hafnium zirconium carbide (Hf4ZrC5) [Immm] | PET-MAD-S 1.6 (machine-learned potential) | average volume per atom: 13 Å³ per atom
MgCd2ZnHg2O6 [Cm] | SevenNet-l3i5 (machine-learned potential) | transverse sound velocity vt of the polycrystalline aggregate: 1.723 km/s | Debye temperature from elastic constants: 231.0 K
Mn-Fe-Al compound MnFeAl2 [P4/mmm], (110) surface plane, 8.1 Å thick layer | PBEsol | E_vac − EF: 4.7 eV
beta-Si3N4, (0001) surface plane, 7.3 Å thick layer | PBE0@PBE | ionization energy: 7.1 eV
indium gallium aluminum nitride (In2GaAlN4) [P3m1], Si incorporated on the Al sublattice, site fraction 1/4 | PBE | unit-cell edge length a: 3.354 Å | c-axis length: 11.09 Å | average distance from the impurity site to the 4 nearest atoms: 1.851 Å | relative change in mean atomic volume: -0.234 %
Ga4TeSe3 [P2/m], two-dimensional crystal, N = 2 layers | PBE+D3(BJ) | calculated band gap Eg: 1.2 eV
Ga4TeSeS2 [P3m1], Bi incorporated on the Te sublattice, site fraction 1/4 | r2SCAN+D4 (remark: doubtful: the moment doesn't fit the electron count, so bands are partly filled on this k-mesh) | total spin moment per cell: 0.556 Bohr magnetons | maximum site-projected spin moment: 0.157 Bohr magnetons
BN [Fmm2], two-dimensional crystal, N = 4 layers | PBE | electron affinity: 2.0 eV [experiment: BN (cubic, F-43m): electron affinity = -0.3 eV]